Crystal	Space group	System	Theory	Remark	Result
monoclinic Sc5InN6	C2/m, No. 12	-	DFT-PBE	-	lattice constant a 16.68 Å; lattice constant b 3.224 Å; lattice constant c 5.573 Å; density 4.973 g/cm³; mean distance to the nearest neighbour 2.244 Å; β of the conventional cell 109.3 °
GaNi2Al	Fm-3m	neutral Ga vacancy, 32-atom cell, from the pure elements	DFT-PBE	-	formation energy 1.73 eV
rhombohedral BaHfAl4	R3m, No. 160	neutral Al on the Hf site (Al_Hf), 24-atom supercell at +1% (111) epitaxial strain	DFT-PBE	-	mean outward shift of the defect site's first shell of neighbours 0.057 Å; largest shift of a host atom 0.417 Å
orthorhombic TiTaW2	Cmm2, No. 35	(010) surface, 9.0 Å thin film	DFT-PBE	-	density of states within about 0.2 eV of the Fermi level 1.205 states/eV per atom
hexagonal Na3Ba3BiP2	P-6, No. 174	-	PBE+D3(BJ)	-	hole mass (harmonic mean over directions) 0.218 m_e
monoclinic InGaAl3Sb5	Cm, No. 8	-	DFT-r2SCAN	doubtful	mean electron effective mass 0.17 electron masses
rhombohedral Sn3Ge5	R3, No. 146	Al on the Ge site (Al_Ge) (next to 4 Ge), 1 out of 20	rev-vdW-DF2	-	substitution energy -0.02 eV
orthorhombic LuRu3C	Cmmm, No. 65	neutral C interstitial (C_i), biaxially strained by +2.4% in the (110) plane (ordered-cell indices), supercell of 30 atoms	DFT-r2SCAN	-	density of states within about 0.4 eV of the Fermi level 0.421 states/eV per atom
tetragonal Ru2IrCo	I4/mmm, No. 139	(100) surface, 7.4 Å thin film	DFT-PBEsol	doubtful: it includes the strain energy of another functional's geometry	surface energy 3.28 J/m²
rhombohedral In2GaAlO6	R3, No. 146	Sn on the Al site (Sn_Al), 1 out of 4	PBEsol+D3	-	calculated widest gap near the Fermi level 1.286 eV; calculated gap between filled and empty levels 0.000 eV
CdH2	Fm-3m	(111) surface, 11.7 Å film	DFT-HSE06	-	calculated band gap 0.00 eV
orthorhombic Mo2S3Te	Pmn21, No. 31	neutral Mo vacancy (V_Mo) (next to 3 S and 3 Te), supercell of 24 atoms	rev-vdW-DF2	-	mean outward shift of the defect site's first shell of neighbours -0.091 Å; largest shift of a host atom 0.366 Å